First-principles data

Formula; Space group; System; Theory; Result
spinel Rh2CdO4; -; -; SevenNet-l3i5 (machine-learned potential); ΔHf -0.83 eV/atom
NiPdGe2(100) surface; #31; 5.3 Å slab; DFT (PBE); electronic density of states near the Fermi level (within about 0.2 eV) 0.448 states/eV per atom
Mg6As2BiSb; #42; -; PET-MAD-S 1.6 (machine-learned potential); bulk modulus B 41 GPa
NiRuSi2(100) surface; #4; 4.6 Å slab; DFT (PBEsol); "mean distance to the closest neighbouring atom 2.312 Å; vertical distance between the film's topmost and bottommost nuclei 3.333 Å; separation of the closest pair of atoms 2.306 Å"
AuCoSi2(010) surface; #31; 11.0 Å slab; DFT (PBEsol); electronic density of states near the Fermi level (within about 0.2 eV) 0.353 states/eV per atom
ordered Ga0.25Al0.75N; #166; neutral O interstitial, supercell size: 32 atoms, reference: pure elements; DFT-LDA; formation energy 1.42 eV
VHfSi4(010) surface; #38; 7.1 Å slab; DFT-LDA; EA 4.75 eV
RhTe2; Pa-3; neutral Rh vacancy, 24-atom cell, Te-rich; r2SCAN meta-GGA; formation energy -0.37 eV